Computed values

bare Ru(0001), (cyclopentadienyl)trimethoxohafnium adsorbed on a full inhibitor layer of acetic acid (bound by AcOH → C2H3O2* + ½ H2; 7.6 per nm²), less one molecule per cell,, 1.57 nm² cell, gas at 10 Pa; transition-state theory on rev-vdW-DF2//r²SCAN+rVV10 (remark: not checked against measurements; with estimated vibrations); base-10 logarithm of the equilibrium fractional coverage of the intact adsorbate at 250 °C, without reactions: -9.1
O-site N dopant in amorphous InGaZnO (In/Ga/Zn = 4/2/3), O site with d(O–Ga) = 1.85 Å and d(O–In) = 2.09, 2.14 Å in the defect-free cell; r2SCAN (remark: a learned potential made the glass; not checked against measurements, and a related check on crystals missed; one site in one model; includes a lasting rearrangement of the glass); ΔE_rxn of O vacancy filling (½N2 reference, charge 0 → -1, EF = EC, negative when favored): 0.56 eV; ΔE_rxn of O vacancy filling (½N2 reference, charge +2 → -1, EF = EC, negative when favored): 1.17 eV
amorphous SiO2 bearing 4.1 OH groups per square nanometer, C atom (in C8H18MoN2; bonded to N and 3 C; C-N 1.44 Å, C-C 1.53 Å) of the adsorbed product of the step O-H* + O-Mo(NtBu)2(NMe2)* → (O)2Mo(NtBu)2* + HNMe2 (earlier: Mo(NtBu)2(NMe2)2 binds at O-H and loses NMe2 as HNMe2), coverage 0.69 × 10¹⁴ cm⁻²; HSE06 ΔSCF on r²SCAN+rVV10 geometries (remark: not checked against measurements; one small patch, and a learned potential made the glass; the surface is metastable, as it has a lower form; the product may have lower forms); core-level C 1s binding-energy shift (relative to C bonded to N and 3 C in gaseous Mo(NtBu)2(NMe2)2): 0.74 eV
monoclinic hafnium oxide, titanium–vacancy complex (Ti_{Hf}–V_{O}), charge -1, spin 1/2, on the O site with 3 Hf at a mean 2.08 Å, about C1 symmetry, nucleus: Hf with 6 O at 2.03 to 2.27 Å, 3.31 Å from the atom with the most spin; PBEsol on HSE06 geometries; Voronoi spin population of the atom: -0.020 electrons